DFT results

| Formula | Symmetry | Theory | Heat of formation [eV atom⁻¹] |
|---|---|---|---|
| AuY2Zn | P4/mmm | rMS-RPBEl | -0.67 |
| AgCl4Li3 | R3m | r2SCAN | -1.69 |